DFT results

substrate-free ZrO2 film with a thickness of 8 cation layers, cut parallel to the (110) plane of the polar Pca21 crystal, clean slab with relaxed in-plane lattice vectors, areas from the initial (as-cut) cell, polar axis along [001] by HSE06 on r2SCAN+rVV10 geometries (remark: not checked against measurements; the k-mesh can miss a band edge) => electron affinity (EA) based on the bulk conduction band edge, averaged over the top and bottom surfaces 1.35 eV
a free-standing (110) film of 4 cation layers cut from rutile (P42/mnm) TiO2, 2×1 cell, with 1 NH3 taken up on each face per 38 Å² cell by one-shot HSE06 on r2SCAN+rVV10 orbitals and geometries (remark: not checked against measurements; sensitive to the arrangement of H; one-shot gaps come out too wide in this compound; the k-mesh can miss a band edge) => electron affinity E_vac − EC (avg. of both sides) 2.45 eV, theoretical band gap (counting any surface states) 4.07 eV
a free-standing (111) film of 5 cation layers cut from polar orthorhombic (Pca21) HfO2, polar axis c, with 1 × (F⁻ added on the positive face and O replaced by F on the negative face) per 45 Å² cell by r2SCAN+rVV10 (remark: not checked against measurements; the k-mesh can miss a band edge) => electron affinity (EA) based on the bulk conduction band edge, on the face with positive polarisation charge 2.96 eV, bulk-referenced electron affinity (negative polarization face) 2.30 eV
vacuum-separated Hf0.5Zr0.5O2 (101) slab containing 8 cation layers and constructed from the monoclinic structure (space group P21/c), plane-by-plane Hf/Zr ordering, uncovered surfaces by r2SCAN+rVV10 (remark: not checked against measurements; the k-mesh can miss a band edge) => electron affinity (EA) based on the bulk conduction band edge, averaged over the top and bottom surfaces 1.96 eV
free-standing α-Al2O3 in the corundum structure (R-3c, (01-12) slab, thickness = 3 cation layers), pristine surface, indexed using lattice parameters 4.8, 4.8 and 13.0 Å by r2SCAN+rVV10 (remark: not checked against measurements; the k-mesh can miss a band edge) => electron affinity Eea of the termination with the higher vacuum energy, using the bulk conduction band edge 1.77 eV, electron affinity (EA) based on the bulk conduction band edge, on the side where the vacuum level is lower -0.10 eV